Computed values

At the DD-PBE0 on HSE06 geometries level, Nb on Hf's site next to Y on Hf's site in monoclinic HfO2 (space group P21/c) (charge +1, spin 1/2, about C1 symmetry, nucleus: Nb with 7 O at 1.88 to 2.24 Å, part of the defect, 3.71 Å from the atom with the most spin) (remark: not checked against measurements; the sign means little, as η is near 1) shows a ⁹³Nb quadrupolar coupling constant (C_Q) of -67.4 MHz.